NbNO [I4_1md], under 16 GPa pressure by PBE (remark: doubtful) → direction-averaged hole mass mh (harmonic mean) 0.459 m_0
La2ScAlO6 [P4/mmm], at 2 GPa by PBE (remark: doubtful) → direction-averaged hole mass mh (harmonic mean) 1.181 m_0
arsenopyrite (FeAsS), (100) in-plane biaxial strain of -1% by optB88-vdW (remark: doubtful) → direction-averaged hole mass mh (harmonic mean) 1.404 m_0
6H-SiC [P6_3mc], (0001) in-plane biaxial strain of +0.8% by PBEsol → direction-averaged hole mass mh (harmonic mean) 0.610 m_0; vs expt.: unstrained SiC (6H, P63mc): hole mass = 1 m_e
pyrochlore Lu2Ge2O7 by PBE → direction-averaged hole mass mh (harmonic mean) 1.862 m_0
Sr2CaGa3Sn3H3 [R3] by PBE → direction-averaged hole mass mh (harmonic mean) 0.054 m_0
Li2H2SeO5 [P21], -0.8% uniaxial strain along [001] by PBEsol (remark: doubtful) → direction-averaged hole mass mh (harmonic mean) 6.225 m_0
AuCu5Cl6 [P3m1] by GFN1-xTB (tight binding) → direction-averaged hole mass mh (harmonic mean) 3.884 m_0
Li2VNbO6 [P4/m], on the lattice of Li2TaNbO6 by PBE (remark: doubtful) → direction-averaged hole mass mh (harmonic mean) 1.922 m_0
Cd3SSe2 [Cm], uniaxial [001] strain of -1.5% by PBEsol → direction-averaged hole mass mh (harmonic mean) 0.239 m_0, E_strained − E_unstrained 1.228 meV/atom, uniaxial stress (+ tensile, − compressive) -0.876 GPa
Ag2ThN2 [P-3], under 6 GPa pressure by PBEsol → direction-averaged hole mass mh (harmonic mean) 1.091 m_0
MgCdZn2S4 [Pm], (001) in-plane biaxial strain of +3% by PBE → direction-averaged hole mass mh (harmonic mean) 0.425 m_0, E_strained − E_unstrained 12.39 meV/atom, average in-plane stress (tensile positive) 3.049 GPa
Cu2InScO4 [P-3m1], (11-20) in-plane biaxial strain of -0.75% by PBE (remark: doubtful) → direction-averaged hole mass mh (harmonic mean) 2.430 m_0
Cs3BiSbBr9 [P3m1], shear strain of +1.12% between the [11-20] and [1-100] directions by PBEsol → direction-averaged hole mass mh (harmonic mean) 1.037 m_0, E_strained − E_unstrained 0.078 meV/atom, tangential stress 0.064 GPa
MgCdZn2O4 [P3m1], uniaxial [11-20] strain of +0.75% by PBEsol → direction-averaged hole mass mh (harmonic mean) 0.478 m_0, E_strained − E_unstrained 0.201 meV/atom, uniaxial stress (+ tensile, − compressive) 0.718 GPa
LiHAs2O6 [R32] by PBE+D3(BJ) (remark: doubtful) → direction-averaged hole mass mh (harmonic mean) 2.741 m_0
NaCO2 [P2_1/c] by rev-vdW-DF2 (remark: doubtful) → direction-averaged hole mass mh (harmonic mean) 5.366 m_0
thortveitite-type Cd2V2O7, (001) in-plane biaxial strain of -1.2% by PBEsol → direction-averaged hole mass mh (harmonic mean) 2.001 m_0, E_strained − E_unstrained 1.146 meV/atom, average in-plane stress (tensile positive) -0.953 GPa
thortveitite-type Mg2As2O7 by PBE+D3(BJ) → direction-averaged hole mass mh (harmonic mean) 1.386 m_0
Sr2HfTiO6 [I4/m] by r2SCAN (remark: doubtful) → direction-averaged hole mass mh (harmonic mean) 1.817 m_0
Ge5SiP6 [Cm], +1.2% uniaxial strain along [100] by PBE+D3(BJ) (remark: doubtful: the gap is so narrow that the bands may be inverted) → direction-averaged hole mass mh (harmonic mean) 0.279 m_0
HfZrSi2O8 [I-4m2] by PBE → direction-averaged hole mass mh (harmonic mean) 2.499 m_0
Zr3Si3N8 [R3] by revTPSS → direction-averaged hole mass mh (harmonic mean) 1.821 m_0
double perovskite Sr2AlSbO6, under 20 GPa pressure by PBE+D4 (remark: doubtful) → direction-averaged hole mass mh (harmonic mean) 0.882 m_0
Al3GaAs4 [P-43m] by PBE → direction-averaged hole mass mh (harmonic mean) 0.184 m_0
AlB3N4 [P-6m2], under 2 GPa pressure by rev-vdW-DF2 → direction-averaged hole mass mh (harmonic mean) 1.248 m_0
Ge5HfN8 [Pm] by PBE (remark: doubtful) → direction-averaged hole mass mh (harmonic mean) 1.601 m_0
Mo4Se3S5 [Cm], -3.6% biaxial strain parallel to (100), zero out-of-plane strain by GFN1-xTB (tight binding) (remark: doubtful: it relaxed to a cell whose proportions differ from the given one's by over 8%) → direction-averaged hole mass mh (harmonic mean) 1.351 m_0, E_strained − E_unstrained 28.49 meV/atom, average in-plane stress (tensile positive) -7.244 GPa
Zr3SiO8 [P2/m], under 10 GPa pressure by r2SCAN → direction-averaged hole mass mh (harmonic mean) 2.174 m_0
paraelectric CsH2PO4 by LAK (remark: doubtful) → direction-averaged hole mass mh (harmonic mean) 5.349 m_0
BiLiOS [P4/nmm] by vdW-DF-cx (remark: doubtful) → direction-averaged hole mass mh (harmonic mean) 0.946 m_0
HfPtSi [F-43m] by PBEsol → direction-averaged hole mass mh (harmonic mean) 0.437 m_0, Voigt–Reuss–Hill shear modulus 71.39 GPa, Young's modulus (Voigt–Reuss–Hill average) 188.8 GPa, c11 248.4 GPa, c12 141.5 GPa